[r2SCAN meta-GGA] rhombohedral PtAgF6 (R-3), neutral vacant fluorine site (VF), 32-atom cell, from the pure elements: formation energy E_f = 2.87 eV
[r2SCAN meta-GGA] tetragonal LaScRhSi2 (I-4m2), neutral antisite rhodium on the scandium sublattice (RhSc), 25-atom cell, from the pure elements: formation energy E_f = -0.44 eV
[r2SCAN meta-GGA] trigonal HfZr2Se3Te3 (P3m1), neutral vacant zirconium site (VZr) (next to 3 Se and 3 Te), 36-atom cell, from the pure elements (remark: doubtful: it includes the strain energy of another functional's geometry): formation energy E_f = 5.23 eV
[r²SCAN+rVV10] rhombohedral Mg4Rh3Ni (R-3m), neutral vacant rhodium site (VRh) (8-fold site), 32-atom cell, from the pure elements: formation energy E_f = 1.23 eV
[HSE06 hybrid DFT] trigonal Sc3PdCu8 (P3m1), neutral antisite palladium on the copper sublattice (PdCu) (site 1 of 4), 36-atom cell, from the pure elements (remark: doubtful: it includes the strain energy of another functional's geometry): formation energy E_f = -1.10 eV
[rVV10] trigonal SnPt2S2Se4 (P3m1), neutral vacant selenium site (VSe) (site 4 of 4), 36-atom cell, from the pure elements: formation energy E_f = 1.75 eV
[HSE06 hybrid DFT] orthorhombic Pd8Zn2As (Immm), neutral vacant zinc site (VZn), 33-atom cell, from the pure elements (remark: doubtful: it includes the strain energy of another functional's geometry): formation energy E_f = 2.84 eV
[PET-OMat-S (machine-learned potential)] rhombohedral NpB2C (R-3m), neutral vacant carbon site (VC), 24-atom cell, from the pure elements: formation energy E_f = 1.51 eV
[SevenNet-l3i5 (machine-learned potential)] trigonal Y3SeS2 (P-3m1), neutral vacant yttrium site (VY) (next to 6 S), 24-atom cell, from the pure elements: formation energy E_f = 1.53 eV
[PET-OMat-S (machine-learned potential)] V14WMo (Cmmm), neutral W-on-V antisite (site 2 of 6), 32-atom cell, from the pure elements: formation energy E_f = -0.14 eV
[DFT (PBEsol)] orthorhombic WMo7N4 (Pmm2), neutral vacant molybdenum site (VMo) (site 6 of 7), 24-atom cell, from the pure elements: formation energy E_f = 1.81 eV
[HSE06 hybrid DFT] tetragonal SrNi4SbAs2 (P4/mmm), neutral antisite arsenic on the nickel sublattice (AsNi), 32-atom cell, from the pure elements (remark: doubtful: it includes the strain energy of another functional's geometry): formation energy E_f = 0.24 eV
[DFT (PBEsol)] tetragonal In2AlAsSb2 (I-4m2), neutral aluminum self-interstitial (Al_i), 30-atom cell, from the pure elements: formation energy E_f = 1.79 eV
[BEEF-vdW] orthorhombic Ti3TaGe2Si6 (C222), neutral antisite tantalum on the titanium sublattice (TaTi) (next to 4 Ge and 6 Si), 48-atom cell, from the pure elements (remark: doubtful: it includes the strain energy of another functional's geometry): formation energy E_f = 0.41 eV
[HSE06 hybrid DFT] triclinic Hg2Zn5Se2Te5 (P1), neutral vacant mercury site (VHg) (next to 1 Se and 3 Te), 28-atom cell, from the pure elements (remark: doubtful: it includes the strain energy of another functional's geometry): formation energy E_f = 2.23 eV
[DFT (PBEsol)] trigonal Y3PdAuAgIn3 (P3), neutral vacant yttrium site (VY), 27-atom cell, from the pure elements (remark: doubtful): formation energy E_f = 3.17 eV